Calculated properties

Formula  Symmetry  Theory  Result  experiment
La2GeI2  P3m1  r2SCAN+rVV10  density 5.37 g/cm³; cohesive energy 4.52 eV/atom  -
CsTa₃Se₆  P31m, No. 157  DFT-PBE  density 6.09 g/cm³; energy above competing phases 101 meV/atom; cohesive energy 4.97 eV/atom; states at Fermi level 0.63 per eV per atom  -
LiSbClF5  P1  r2SCAN+rVV10  density 3.61 g/cm³; energy above competing phases 33 meV/atom; cohesive energy 3.76 eV/atom  -
MgPdPt  Cmmm  DFT-r2SCAN  density 11.76 g/cm³; energy above competing phases 7 meV/atom; cohesive energy 4.48 eV/atom; states at Fermi level 0.44 per eV per atom  -
W₃MoC₄  P6̄m2, No. 187  DFT-r2SCAN  density 13.89 g/cm³; energy above competing phases 0 meV/atom; cohesive energy 7.67 eV/atom; states at Fermi level 0.17 per eV per atom  -
Cs₂TeSe₃  Pnma, No. 62  r2SCAN+rVV10  density 3.86 g/cm³; energy above competing phases 67 meV/atom; cohesive energy 2.84 eV/atom  -
Na₂CoIrS₄  R3̄m, No. 166  r2SCAN+rVV10  density 5.25 g/cm³; energy above competing phases 32 meV/atom; cohesive energy 4.22 eV/atom  -
CoB3S3  Cmc21  DFT-PBEsol  density 4.06 g/cm³  -
CuAcO₂  R3̄m, No. 166  r2SCAN+rVV10  density 6.84 g/cm³; cohesive energy 5.88 eV/atom  -
NaSrPO4  C2/m  r2SCAN+rVV10  density 3.70 g/cm³; energy above competing phases 48 meV/atom; cohesive energy 5.44 eV/atom  -
EuCu₂Te₂  P3̄m1, No. 164  r2SCAN+rVV10  density 7.31 g/cm³; energy above competing phases 77 meV/atom; cohesive energy 3.89 eV/atom  -
NaTaO₃  R3̄, No. 148  DFT-r2SCAN  density 6.54 g/cm³; energy above competing phases 29 meV/atom; cohesive energy 6.36 eV/atom  NaTaO3 (perovskite type, Pnma): density 7.119 g/cm³ (X-ray cell volume)
LaCuP  P6₃/mmc, No. 194  DFT-r2SCAN  density 6.45 g/cm³; energy above competing phases 86 meV/atom; cohesive energy 4.87 eV/atom; states at Fermi level 0.75 per eV per atom  -
La₃Sc₂Ge₃  P4/mmm, No. 123  DFT-r2SCAN  density 5.37 g/cm³; energy above competing phases 51 meV/atom; cohesive energy 4.78 eV/atom; states at Fermi level 0.78 per eV per atom  -
ErLuCl₆  R3̄, No. 148  r2SCAN+rVV10  density 4.38 g/cm³; energy above competing phases 13 meV/atom  -
LaNiGe  P4/nmm  r2SCAN+rVV10  density 7.26 g/cm³; energy above competing phases 47 meV/atom; cohesive energy 5.12 eV/atom; states at Fermi level 0.77 per eV per atom  -
LuInF₆  R3̄, No. 148  r2SCAN+rVV10  density 5.62 g/cm³; energy above competing phases 69 meV/atom; cohesive energy 5.15 eV/atom  -
LiNi₂Ga  Fm3̄m, No. 225  DFT-r2SCAN  density 7.23 g/cm³; cohesive energy 3.74 eV/atom; states at Fermi level 0.34 per eV per atom  -
HfCuSi₂  P4/nmm, No. 129  DFT-r2SCAN  density 8.22 g/cm³; energy above competing phases 8 meV/atom; cohesive energy 5.37 eV/atom; states at Fermi level 0.34 per eV per atom  -
SrCuBi  P6₃/mmc, No. 194  r2SCAN+rVV10  density 7.34 g/cm³; energy above competing phases 40 meV/atom; cohesive energy 3.51 eV/atom; states at Fermi level 0.01 per eV per atom  -
KLu₄Au₅  P4/mmm, No. 123  r2SCAN+rVV10  density 12.64 g/cm³; energy above competing phases 63 meV/atom; cohesive energy 4.60 eV/atom; states at Fermi level 0.49 per eV per atom  -
CsBiCo₂O₆  R3̄, No. 148  DFT-r2SCAN  density 5.55 g/cm³; energy above competing phases 22 meV/atom; cohesive energy 4.26 eV/atom  -
PbOF  P4̄m2, No. 115  DFT-r2SCAN  density 8.94 g/cm³; energy above competing phases 158 meV/atom; cohesive energy 3.78 eV/atom  -
ScIr₂Si₂  I4/mmm, No. 139  DFT-PBEsol  density 10.44 g/cm³; states at Fermi level 0.39 per eV per atom  -
Ir₃Ga₂Sn₂  I4/mmm, No. 139  DFT-r2SCAN  density 13.51 g/cm³; energy above competing phases 151 meV/atom; cohesive energy 5.02 eV/atom; states at Fermi level 0.36 per eV per atom  -
CsBCl4  Pnma  r2SCAN+rVV10  density 2.85 g/cm³; energy above competing phases -91 meV/atom; cohesive energy 3.71 eV/atom  -
MgGa₂Te₄  R3̄m, No. 166  r2SCAN+rVV10  density 5.24 g/cm³; energy above competing phases 24 meV/atom; cohesive energy 3.10 eV/atom  -
Al₃BO₆  P2₁, No. 4  DFT-r2SCAN  density 3.78 g/cm³; energy above competing phases 34 meV/atom; cohesive energy 6.51 eV/atom  -
BaSrPdHg  F-43m  r2SCAN+rVV10  density 7.45 g/cm³; energy above competing phases 103 meV/atom; cohesive energy 2.83 eV/atom; states at Fermi level 0.71 per eV per atom  -
LiNiP  P4/nmm, No. 129  r2SCAN+rVV10  density 4.08 g/cm³; cohesive energy 4.00 eV/atom; states at Fermi level 0.64 per eV per atom  -
orthorhombic LaInO₃  Pnma, No. 62  DFT-r2SCAN  density 7.12 g/cm³; energy above competing phases -31 meV/atom; cohesive energy 5.77 eV/atom  -
CuZnTe₂  Pmc2₁, No. 26  DFT-PBE  density 5.81 g/cm³; cohesive energy 2.57 eV/atom; states at Fermi level 0.61 per eV per atom  -